First-principles data

| compound | space group | system | theory | remark | vibrational frequency below which modes carry 50% of the phonon heat flux [THz] | phonon mean free path at 50% cumulative thermal conductivity [nm] |
|---|---|---|---|---|---|---|
| beta-Ga2O3 | C2/m | W on Ga's site, octahedral Ga site, charge +2, 1 unpaired electron, no free-carrier scattering, 1e20 defects/cm³, 300 K, relaxation-time approximation | HSE06 (partly with r2SCAN force constants) + T-matrix and Boltzmann transport | the same calculation in r2SCAN missed its lab check on dopants that give free carriers; the defect's scattering is probably a little low; leaves out scattering by the defect's spin or reorientation | 2.0 | 67 |